First-principles data

HSE06 gives the H_i–C_O center in cubic diindium trioxide (charge 0, spin 1/2, about C1 symmetry, nucleus: In with 5 O at 2.15 to 2.26 Å, 1 C at 2.16 Å and 1 H at 2.41 Å, 2.16 Å from the atom with the most spin) (remark: this charge is never the stable one) a ¹¹⁵In nuclear quadrupole coupling constant of -310 MHz, an asymmetry parameter η of 0.05, a Voronoi atomic spin population ρ of 0.010 electrons, a s-projected spin magnetization within the atom's PAW sphere of -0.003 electrons, a PAW-sphere p spin population of the atom of 0.004 electrons and a d-projected spin magnetization within the atom's PAW sphere of 0.007 electrons.